First-principles data

Compound  Space group  Case  Functional  Remark  Result
amorphous indium-gallium oxide (2:1 In:Ga)  -  O atom (neighbours In at 2.06 Å (which has 6 O), In at 2.06 Å (7 O), In at 2.08 Å (6 O)), pristine, quenched model 7, 1 eV broadening, energies calibrated against the measured ZnO peak  LAK with a full core hole on r²SCAN geometries  not checked against measurements; a learned potential made the glass  O K-edge absorption cross section at the 1st of 4 peaks 0.94 Mb; cross section at the 2nd of 4 maxima in the O K-edge NEXAFS 0.68 Mb; photoabsorption cross-section σ at the 3rd of 4 O K-edge peaks 0.69 Mb; O K-edge XAS intensity at the top of peak 4 of 4 (as a cross section) 0.34 Mb
adlayer of TiCp on Si/Ti-terminated C54-TiSi2(131) (axes a < b < c)  -  1.84 nm² surface supercell  rev-vdW-DF2  -  work function Φ at 3.8 nm⁻² 3.63 eV; average Bader charge per adsorbate at a coverage of 3.8 nm⁻² 0.45 e; work function Φ at 4.3 nm⁻² 3.37 eV; average Bader charge per adsorbate at a coverage of 4.3 nm⁻² 0.39 e; work function Φ at 5.4 nm⁻² 3.14 eV; average Bader charge per adsorbate at a coverage of 5.4 nm⁻² 0.28 e
AlSb  No. 216  Ag on the Al site (Ag_Al)  HSE  this charge state isn't settled  Ag–Sb nearest-neighbour bond length for charge +1 2.68 Å; silver displacement from the lattice site in the +1 charge state 0.01 Å
aqueous Si-N bond scission in Si(OSiH3)2(NH2)-NHSiH3, a silicon oxynitride cluster, by HF in the presence of HCl  -  reactants plus 3 explicit H2O, preformed etchant complex conc. 1 M, associative mechanism  ωB97M-V/SMD//B3LYP-D4  this method missed its lab check; the change with temperature is unreliable; probably overstates the barrier, as another protonated group would leave first; another path, with a much lower barrier, may be taken instead; ωB97M-V's Si-N barriers are far below those from measured etch rates  Δ‡G at 80 °C (greatest increase from the reactants or any preceding local minimum) 32.9 kJ mol⁻¹; per-bond log10 TST rate (rate in s⁻¹) for 1 M preassociated etchant at T = 80 °C 8.0
amorphous In-Ga-Zn oxide (In:Ga:Zn = 3:1:2)  -  O atom (bonded to 2 In, 1 Ga and 1 Zn; 3.07 Å from the defect) at an O vacancy with one H 2.1 Å away (charge -1; as H on metal; the missing O was bonded to 3 In; the metals nearest to the vacant site are In at 1.8 Å, In at 2.1 Å, In at 2.5 Å, In at 3.7 Å and In at 3.7 Å)  HSE06 on r²SCAN geometries  such values missed their lab check; a learned potential made the glass; the structure isn't a minimum in HSE06; it may ionize in a larger cell; metals trap two of the electrons, and in HSE06 such forms are almost never as stable as charge +1  ¹⁷O quadrupole coupling constant (C_Q) -3.76 MHz
gaseous AlCl2(hfac)  -  name: dichloro(hexafluoroacetylacetonato)aluminium  binary-encounter-Bethe (BEB) theory on G0W0 levels//ωB97X-D3(BJ)  not checked against measurements  electron ionization (EI) cross-section peak energy 94 eV
amorphous In-Ga-Zn oxide (In:Ga:Zn = 1:1:4)  -  Zn atom (bonded to 5 O; to 4 O without the defect; 3.98 Å from the defect) at an O vacancy (charge +2; the missing O was bonded to 4 Zn; nearest metals Zn at 1.9 Å, Zn at 2.0 Å, Zn at 2.2 Å, Zn at 2.5 Å and Zn at 3.4 Å)  HSE06 on r²SCAN geometries  such values missed their lab check; a learned potential made the glass; includes a lasting rearrangement of the glass  C_Q(⁶⁷Zn) 14.1 MHz
B-Nb2O5  -  Zn on the Nb site (Zn_Nb)  DD-RSH-CAM  a charge may not be stable  (2+/1+) defect level above the top of the valence band 1.72 eV; (2+/1+) defect level below the bottom of the conduction band 3.10 eV; (1+/0) defect level above the top of the valence band 1.80 eV; (1+/0) defect level below the bottom of the conduction band 3.01 eV
cubic Y2O3  Ia-3  Hf on Y's site next to Si on Y's site, charge 0, C1 symmetry  HSE06 at r²SCAN's lattice  -  ⟨d(Si–O)⟩ over 3 O neighbors of the defect Si 1.700 Å
β-Ga2O3  No. 12  H interstitial adjacent to N on the O site (H_i–N_O), O site, CN = 3 (Ga), d_avg = 1.87 Å, M = 1 μB (q = +1), 0 μB (q = 0), metastable at q = 0  HSE  one charge is never the lowest (negative U); the host also self-traps holes; such values missed their lab check  PL band width W(0 K) for hole capture by the 0 state 0.55 eV
hydrogen-passivated silicon (110) surface outside the reaction site  -  reaction NH3(g) → NH2* + H* (dissociative adsorption) at two top atoms that face each other across a trough (bare Si and bare Si), surface cell area 1.25 nm²  r²SCAN+rVV10  -  transition-state interatomic distance of the N–Si bond made in the reaction 1.85 Å; transition-state interatomic distance of the H–Si bond made in the reaction 1.87 Å; R(N-H) in the transition-state geometry, bond broken 1.34 Å; lower bound on the TS imaginary frequency 1203 cm-1
gaseous BMe2(SiMe3)⁻  -  doublet, anion of: dimethyl(trimethylsilyl)borane  ωB97X-D3(BJ)  more diffuse functions might bind the anion more; the ion is at best metastable  Hirshfeld partial charge on boron -0.15 e; Hirshfeld group charge of each methyl ligand -0.24 e; Hirshfeld fragment charge of the Me3Si group -0.38 e; integrated spin density on the B atom (Hirshfeld partitioning) 0.50; Hirshfeld spin population per CH3 ligand 0.11; Hirshfeld spin population of the SiMe3 ligand 0.28
clean rutile SnO2 (110) surface  -  ordered monolayer of the phosphonic acid C11H25O3P (R-PO(OH)2 → RPO3H* + H*, R = undecyl, H* on a surface anion), 3.11 molecules/nm², 2 per cell  rev-vdW-DF2  this kind of calculation missed its lab check; sensitive to the slab's thickness; such tilts were far too large; a proton has passed between the heads, so the equation gives their average form  average chain tilt angle with respect to the surface normal 56.5 deg
reaction 5 MoOCl4(g) + 26 SiH3Cl(g) → Mo5Si3(s) + 5 SiCl4(g) + 13 SiCl2(g) + 5 SiO(g) + 39 H2(g)  -  -  RPBE//rev-vdW-DF2  this method missed its lab check, putting depositions too far uphill  electronic energy change of the reaction, ΔE 10.02 eV; Δ_rG at 200 °C, p_i = 1 bar for every gas -9.52 eV; Δ_rG at 300 °C, p_i = 1 bar for every gas -13.15 eV; Δ_rG at 400 °C, p_i = 1 bar for every gas -16.81 eV
reaction Ni(CH2CHCH2)(Cp)* → Ni(CH2CHCH2)* + (Cp)* on Al/Ni-terminated NiAl(110) precovered with 5.3 CH3 per nm²  -  0.94 nm² surface supercell  rev-vdW-DF2  the saddle has no imaginary mode on a rigid slab; a lower path may have been missed; DFT didn't follow the whole path  nickel-carbon distance in the activated complex (bond being broken) 2.13 Å; net Bader charge on the adsorbate in the activated complex -0.52 e; ZPE difference between transition state and initial state -0.08 eV
(100) surface of Si0.5Ge0.5 whose dimers each carry OH on silicon and H on germanium, on alternate sides of the row  -  etch step (*Ge)2(*GeH)Si(OH) + H2O(g) + H2O(g) → (*Ge)(*GeH)Si(OH)2 + *GeH + H2O(g) (H2O breaking the Si-Ge back bond, with a second H2O as the proton's relay), Si center, neighbors before reaction O (1.66 Å), Ge (2.39 Å), Ge (2.39 Å) and Ge (2.46 Å), scission of the 2.39 Å bond, 1.22 nm² cell  rev-vdW-DF2//r²SCAN+rVV10  not checked against measurements; one random arrangement of the alloy  E(slab with both reactants co-adsorbed) − E(slab) − ΣE(isolated molecules) -1.28 eV; ΔE (separated reactants → separated products) -0.34 eV; energy of the separated products relative to the separated reactants for the best site found -0.43 eV; relative energy of the adsorbed product state (separated reactants = 0) -0.82 eV; desorption energy E_des of the volatile product 0.49 eV
an extra Au atom in amorphous Cu50Zr50  -  relaxed from the largest voids, mean over sites  PBEsol on r²SCAN geometries  the same calculation in r2SCAN missed its lab check; a learned potential made the glass; other atoms move most in some hops; single hops understate the barrier to diffusion  E_m of the easiest single hop 0.92 eV
NiCl2(s)  R-3m  etch reaction NiCl2(s) + Hacnac(g) → NiCl(acnac)(g) + HCl(g) (acnac = 4-iminopent-2-en-2-olate)  rev-vdW-DF2//r²SCAN+rVV10  only r2SCAN+rVV10 has a lab check's verdict; another spin state is close in energy  overall reaction energy per atom removed 1.75 eV
c-In2O3  -  Co on the In site (Co_In), charge -1, spin 3/2, on the In site with 6 O at a mean 2.19 Å, about C2 symmetry, nucleus: Co with 6 O at 2.09 to 2.24 Å, part of the defect and with the most spin  r²SCAN on HSE06 geometries  not checked against measurements  ⁵⁹Co nuclear quadrupole coupling constant 64.0 MHz
CpH(ads) → Cp(ads) + H(ads) on Al-terminated Ni2Al3(10-11)  -  -  rev-vdW-DF2  -  carbon-hydrogen distance in the activated complex (bond being broken) 1.67 Å; magnitude of the imaginary frequency at the transition state in the rigid-slab approximation 675 cm-1; net Bader charge on the adsorbate in the activated complex -1.48 e; ZPE difference between transition state and initial state -0.16 eV
ordinary Si–Si bond carrying an added Cl atom near the SiO2/Si(001) interface, with the SiO2 nitrided  -  z = 1.2 Å into Si, with z = 0 at interface 1  HISS  one site in one model; a metastable level in HSE06; the defect moves or rebonds away from this site; the same calculation in HSE06 missed its lab check  ε(+1/0) − E_VBM, Si 1.01 eV; ε(0/-1) − E_VBM, Si 0.47 eV
rock-salt ZnO co-doped with 8.33 at.% Li and 8.33 at.% Al (cation basis)  -  fully relaxed, single Zn40Li4Al4O48 SQS  GGA-PBEsol  the same calculation in r2SCAN+rVV10 missed its lab check  ΔE vs. wurtzite (B4) 137.0 meV per formula unit
β-Si3N4(10-10) carrying NH2 at 4.5 per nm² and NH at 4.5 per nm², with 1.5 NH2 per nm² converted to Br  -  surface unit cell of 1.32 nm²  HSE06//r²SCAN+rVV10  -  vacuum-referenced VBM of the slab's upper half -6.02 eV; conduction band minimum of the slab's upper half relative to vacuum -1.01 eV
ferroelectric orthorhombic HfO2  -  La on the Hf site adjacent to C on the O site (La_Hf–C_O), energetically preferred configuration in each charge state  DD-r²SCAN  the supercell may bias an open shell's anisotropy; not checked against measurements  dE_f/dε for biaxial strain in the (001) plane, tension positive, q = 0 -277 meV/%; strain coefficient of the formation energy for uniaxial stress along [100], tension positive, charge state q = 0 -145 meV/%